Simulation summary

## clean (100) surface of NiO, ligand transfer O* + SOCl2 → O-SOCl* + Cl*, which hands Cl to a top Ni atom (originally bonded to 5 O), A = 1.38 nm² per surface cell
r2SCAN+rVV10 results
d(Cl–Ni) of the new bond in the product: 2.23 angstrom
d(S–O) of the new bond in the product: 1.57 angstrom